MACE-MPA-0 (machine-learned potential) predicts that Cs₂AuSbI₆ (P4/mmm, no. 123) has a G_VRH of 7.20 GPa, a VRH Young's modulus of 18.71 GPa, a stiffness matrix element C11 of 44.60 GPa, a stiffness matrix element C12 of 11.68 GPa, a stiffness matrix element C13 of 10.20 GPa and a stiffness matrix element C33 of 12.89 GPa. r²SCAN predicts that pyrochlore AgTaO3 (Fd-3m) has a G_VRH of 69.42 GPa, a VRH Young's modulus of 179.2 GPa, a stiffness matrix element C11 of 217.3 GPa, a stiffness matrix element C12 of 105.7 GPa and a stiffness matrix element C44 of 80.35 GPa. MACE-MPA-0 (machine-learned potential) gives BiRuO3 (R3c) a G_VRH of 36.34 GPa, a VRH Young's modulus of 99.27 GPa, a stiffness matrix element C11 of 211.3 GPa, a stiffness matrix element C12 of 155.0 GPa, a stiffness matrix element C13 of 92.49 GPa and a stiffness matrix element C33 of 116.0 GPa. PBE gives CeCuGeH (P3̄m1, no. 164) a G_VRH of 61.38 GPa, a VRH Young's modulus of 149.7 GPa, a stiffness matrix element C11 of 196.3 GPa, a stiffness matrix element C12 of 57.46 GPa and a stiffness matrix element C13 of 50.84 GPa. PBE gives Rb₂PdC₂ (P3̄m1, no. 164) a G_VRH of 13.40 GPa, a VRH Young's modulus of 35.13 GPa, a stiffness matrix element C11 of 32.93 GPa, a stiffness matrix element C12 of 15.13 GPa and a stiffness matrix element C13 of 9.03 GPa. PET-OMat-S (machine-learned potential) gives MoAl (Cmmm, no. 65) a G_VRH of 74.04 GPa, a VRH Young's modulus of 194.4 GPa, an isotropic Poisson ratio (VRH) of 0.313, a vL (polycrystal) of 6.391 km/s, a polycrystalline transverse sound velocity of 3.333 km/s and a Debye temperature (elastic) of 447.1 K. r²SCAN predicts that NbTe4 (P4/mcc) has a G_VRH of 24.04 GPa, a VRH Young's modulus of 59.61 GPa, a stiffness matrix element C11 of 85.29 GPa, a stiffness matrix element C12 of 17.27 GPa, a stiffness matrix element C13 of 11.35 GPa and a stiffness matrix element C33 of 93.25 GPa. PBEsol gives Sn₃N₄ (I4̄3d, no. 220) a G_VRH of 39.47 GPa, a VRH Young's modulus of 101.0 GPa, a stiffness matrix element C11 of 96.96 GPa, a stiffness matrix element C12 of 65.70 GPa and a stiffness matrix element C44 of 72.01 GPa. In the lab, Sn3N4 (γ, spinel, Fd-3m) shows a shear modulus of 64 GPa (nanoindentation). PET-OMat-S (machine-learned potential) gives Fe (Fm3̄m, no. 225) a G_VRH of 99.93 GPa, a VRH Young's modulus of 229.5 GPa, a stiffness matrix element C11 of 168.7 GPa, a stiffness matrix element C12 of 78.71 GPa, a stiffness matrix element C44 of 169.1 GPa and an isotropic Poisson ratio (VRH) of 0.148. In the lab, Fe (Im-3m) shows a shear modulus of 81.6 GPa (293 K, soft) and a Young's modulus of 207 GPa (ingot iron). In the lab, Fe (bcc, Im-3m) shows a Poisson's ratio of 0.291. PET-OMAD-S (machine-learned potential) predicts that HfTiSi4N8 (Pm) has a G_VRH of 72.27 GPa, a VRH Young's modulus of 189.9 GPa, an isotropic Poisson ratio (VRH) of 0.314, a vL (polycrystal) of 7.676 km/s, a polycrystalline transverse sound velocity of 3.996 km/s and a Debye temperature (elastic) of 584.5 K. MACE-MPA-0 (machine-learned potential) predicts that Ba₂TiNbO₆ (P4/mmm, no. 123) has a G_VRH of 87.57 GPa, a VRH Young's modulus of 221.8 GPa, a stiffness matrix element C11 of 285.7 GPa, a stiffness matrix element C12 of 96.86 GPa, a stiffness matrix element C13 of 98.73 GPa and a stiffness matrix element C33 of 263.4 GPa. PET-OMAD-S (machine-learned potential) gives Cd₅ZnS₅Se (P3m1, no. 156) a G_VRH of 17.33 GPa, a VRH Young's modulus of 47.41 GPa, a stiffness matrix element C11 of 81.10 GPa, a stiffness matrix element C12 of 49.18 GPa, a stiffness matrix element C13 of 44.03 GPa and a stiffness matrix element C33 of 101.9 GPa.